DFT results

At the r²SCAN+U level, CsCoO2 (I-42d) shows a magnetic moment of 0.00 μB/atom.
According to r²SCAN+rVV10, triclinic PdICl (P-1) has a magnetic moment of 0.00 μB/atom.
According to r²SCAN+D4, monoclinic H2Cl2O5 (P2_1/m) has a magnetic moment of 0.00 μB/atom.
At the HSE06 level, hexagonal NbCsI3 (P6_3/mmc) shows a magnetic moment of 0.00 μB/atom.
According to r²SCAN+rVV10, trigonal Au3Rb2As2 (P-3m1) has a magnetic moment of 0.00 μB/atom.
According to r²SCAN+rVV10, monoclinic SnRa2K4As4 (Cc) has a magnetic moment of 0.00 μB/atom.
At the r2SCAN level, triclinic Fe3La4O12 (P-1) shows a magnetic moment of 0.21 μB/atom.
According to HSE06, triclinic Ta2Hf4O13 (P-1) has a magnetic moment of 0.00 μB/atom.
According to r2SCAN, orthorhombic TaKSe3 (Pna2_1) has a magnetic moment of 0.00 μB/atom.
At the r²SCAN+rVV10 level, rhombohedral VZrF6 (R-3) shows a magnetic moment of 0.00 μB/atom.
At the r2SCAN level, tetragonal RhLiGe (P4/nmm) shows a magnetic moment of 0.00 μB/atom.
At the PBE level, monoclinic TaYCa2O6 (P2_1/c) shows a magnetic moment of 0.00 μB/atom.
At the r²SCAN+D4 level, triclinic HClO3 (P1) shows a magnetic moment of 0.00 μB/atom.
According to r2SCAN, tetragonal AlPt3Mg2 (P4/mmm) has a magnetic moment of 0.00 μB/atom.
At the r2SCAN level, rhombohedral CrSbO3 (R-3) shows a magnetic moment of 0.00 μB/atom.
At the r²SCAN+rVV10 level, K2MgSn (P63/mmc) shows a magnetic moment of 0.00 μB/atom.
At the PBE level, trigonal Zn2ScLiSi2 (P-3m1) shows a magnetic moment of 0.00 μB/atom.
According to r²SCAN+U, trigonal Fe2Cs3Cl9 (P-3m1) has a magnetic moment of 0.00 μB/atom.
According to HSE06, monoclinic ULi2S3 (C2/m) (remark: the magnetic order is undecided) has a magnetic moment of 0.33 μB/atom.
According to PBE, orthorhombic Be4Ir3B (Cmmm) has a magnetic moment of 0.00 μB/atom.
According to r²SCAN+rVV10, rhombohedral AlKSiO4 (R-3m) has a magnetic moment of 0.00 μB/atom.
According to PBE, rhombohedral CuAgF6 (R-3) has a magnetic moment of 0.00 μB/atom.
At the r2SCAN level, monoclinic Be8Os3B6 (Cm) shows a magnetic moment of 0.00 μB/atom.
At the r²SCAN+rVV10 level, NaPbBiCl6 (P-6) shows a magnetic moment of 0.00 μB/atom.